crystal  case  method  Bader charge of reacting Fe (TS) [e]  Bader charge of reacting H (TS) [e]
α-cristobalite SiO2(101) surface with a single-silanol density of 4.9 nm⁻²  reaction O-Fe(C5H5)* + HCOOH → O-Fe(O2CH)* + CpH (co-reactant's ligand exchange; following O-H* + FeCp2 → O-Fe(C5H5)* + CpH; the grafted Fe is bonded to one O and one OH of the surface), 1.63 nm² simulation cell  r2SCAN+rVV10  1.39  0.43